Simulation summary

gaseous AlMe(tBu), name: (tert-butyl)(methyl)aluminium; binary-encounter-Bethe (BEB) theory on G0W0 levels//ωB97X-D3(BJ) (remark: not checked against measurements); position of the maximum in the electron ionisation cross-section 66 eV